Computed values

Calculations on an H atom (neighbours Ga at 1.72 Å (which has 3 O), In at 1.91 Å (4 O); nearest O at 2.51 and 2.55 Å; H at 2.27 Å) at an O vacancy holding two H (charge 0; as two H on metals; the missing O was bonded to 2 In, 1 Ga and 1 Zn; nearest metals Ga at 1.7 Å, Zn at 2.0 Å, In at 2.2 Å, In at 2.6 Å and Zn at 3.3 Å) in amorphous InGaZnO4 (cooled at 3 K/ps) with DFT (r2SCAN) (remark: such values missed their lab check, which had only other elements; a learned potential made the glass) yield a quadrupole coupling C_Q of ²H of 0.051 MHz and a field-gradient asymmetry η of 0.52.